Compound  Space group  Method  Effective mass of electrons at an angle of 5° to the crystallographic c axis [m_e]  CB effective mass me* at 5° from the a* direction [m_e]  Conduction-band effective mass along b [m_e]
CuAuSeS3  P21/m  r2SCAN  0.41  1.1  2.5